Computed values

compound  space group  method  V/N [A^3/atom]
Hf$_3$TaTi$_6$Ir$_2$  #160  r2SCAN meta-GGA  18
WAl$_4$  #87  DFT-LDA  15